First-principles data

Compound & Symmetry & Case & Theory & Remark & Result \\
\hline
SnTiBa$_2$O$_6$ & Pmm2 & - & DFT (PBE) & - & lowest optical phonon frequency at Γ (imaginary shown as negative) -223.6 cm-1; average electronic part of the relative permittivity 5.190; n$_∞$ (orientational average) 2.278 \\
HfCSi$_2$Te$_8$ & P3m1 & - & PET-OMAD-S (machine-learned potential) & doubtful: it includes the strain energy of another functional's geometry & ΔH$_f$ 0.63 eV per atom \\
InSr$_2$LiSb$_2$ & Pmn2$_1$ & [010], [001] shear strain component = +2.25% & DFT (PBE) & - & density of states within about 0.4 eV of the Fermi energy 0.306 states/eV per atom; strain energy 0.677 meV atom⁻¹; shear stress σ$_s$ 0.310 GPa \\
Al$_3$PAs$_2$ & P3m1 & - & GFN1-xTB (tight binding) & - & elastic tensor component C$_{44}$ 26.48 GPa; Poisson's ratio (Hill) 0.303; H$_V$ (empirical estimate) 4.690 GPa; longitudinal acoustic velocity (polycrystalline average) 5.710 km s⁻¹; polycrystalline shear wave velocity 3.037 km s⁻¹; Debye temperature (elastic) 363.3 K \\